Simulation summary

the reaction MoF2* → MoF* + F* on Mo(110) precovered with 10.7 C per nm², 1.12 nm² cell; harmonic transition-state theory on optB88-vdW//rev-vdW-DF2 (remark: the same calculation in rev-vdW-DF2 missed its lab check on clean surfaces' barriers; the surface itself rearranges; the layer rearranges into a higher form than its reference, and a lower one may exist; the layer has a lower arrangement that the search missed; may include a further rebuilding of the surface; the saddle is mainly another motion than the bond's breaking); log₁₀ of the forward rate constant kf (s⁻¹) at 200 °C: 7.1; log₁₀ of the forward rate constant kf (s⁻¹) at 300 °C: 8.1; log₁₀ of the forward rate constant kf (s⁻¹) at 400 °C: 8.8
surface reaction HCl_ad → Cl_ad + H_ad on Ir(111) in the presence of 5.8 preadsorbed O per nm², 1.03 nm² cell; harmonic transition-state theory on optB88-vdW//rev-vdW-DF2 (remark: the same calculation in rev-vdW-DF2 missed its lab check on clean surfaces' barriers; an adsorbed state may be short-lived); log₁₀ of the forward rate constant kf (s⁻¹) at 200 °C: 11.0; log₁₀ of the forward rate constant kf (s⁻¹) at 300 °C: 11.3; log₁₀ of the forward rate constant kf (s⁻¹) at 400 °C: 11.5
Rh(acac)(CO)2* → Rh(CO)2* + acac* on Rh(211), acac: acetylacetonate; harmonic transition-state theory on rev-vdW-DF2 (remark: this method missed its lab check on barriers); log₁₀ of the forward rate constant kf (s⁻¹) at 200 °C: 9.1; log₁₀ of the forward rate constant kf (s⁻¹) at 300 °C: 9.7; log₁₀ of the forward rate constant kf (s⁻¹) at 400 °C: 10.1; log10 of the reverse rate constant in s⁻¹ at 300 °C, per site at unit coverages: 7.4; log10 of the reactive sticking probability at 300 °C: 0.0
reaction Ru(dmbd)(CO)3* + O* → Ru(CO)3* + CH3C(CH2)C(CH2)(CH3)O* on Ru(10-11), dmbd: 2,3-dimethylbutadiene; harmonic transition-state theory on optB88-vdW//rev-vdW-DF2 (remark: the same calculation in rev-vdW-DF2 missed its lab check on barriers; a much lower path may exist); log10 of the forward reaction rate per site in s⁻¹ at unit coverages and 200 °C: -7.5; log10 of the forward reaction rate per site in s⁻¹ at unit coverages and 300 °C: -3.7; log10 of the forward reaction rate per site in s⁻¹ at unit coverages and 400 °C: -1.0